Calculated properties

Formula & Space group & System & Method & Remark & Result \\
\hline
ScSiO & R-3m & - & evGW0@PBEsol & - & theoretical band gap 1.13 eV \\
ScCr$_{4}$C$_{4}$ & I4/m, #87 & at 2 GPa & mTASK & - & theoretical band gap 0.00 eV \\
Ta$_{3}$Mn$_{2}$Pd & P4/mmm, #123 & - & r2SCAN & - & density of states within about 0.2 eV of the Fermi level 0.446 states/eV per atom \\
Hf$_{4}$ZrSnN$_{8}$ & Amm2, #38 & +2.4% uniaxial strain along [010], other dimensions held & PBEsol & - & energy relative to the unstrained cell 11.25 meV/atom; uniaxial stress, positive in tension 12.58 GPa \\
CsNaBr$_{2}$ & P4/nmm, #129 & -1.5% biaxial strain in the (001) plane & HSE06 & - & electron effective mass 0.37 electron masses \\
La3Cu2Li4 & C2/m & - & HSE12 & - & theoretical band gap 0.00 eV \\
CaS$_{2}$ (calcium disulfide) & C2/c, #15 & - & HSE06 & - & density 2.573 g/cm³; mean distance to the nearest neighbour 2.358 Å; lattice constant a 8.838 Å; lattice constant b 4.345 Å; lattice constant c 8.038 Å; β of the conventional cell 119.4 ° \\
La$_{2}$NiCu & Amm2, #38 & - & r2SCAN & - & formation energy -0.22 eV per atom \\
dolomite CaMgC2O6 & R-3 & +1.6% uniaxial strain along [11-20] & TASK & - & theoretical smallest direct gap 6.965 eV \\
TaTiCo$_{3}$Cu & R3m, #160 & - & HISS+SOC & - & density of states within about 0.2 eV of the Fermi level 0.546 states/eV per atom \\
Ag$_{2}$HfSeO$_{6}$ & Fm$\bar{3}$m, #225 & - & r2SCAN & doubtful: two programs disagree under PBEsol & formation energy -1.36 eV per atom \\
NbRuCoIr & F$\bar{4}$3m, #216 & - & WC & - & density of states within about 0.2 eV of the Fermi level 1.951 states/eV per atom; mean Fermi velocity 1.966 10⁵ m/s; spin polarisation near the Fermi level -32.37 %; largest spin moment on one atom 1.113 μB \\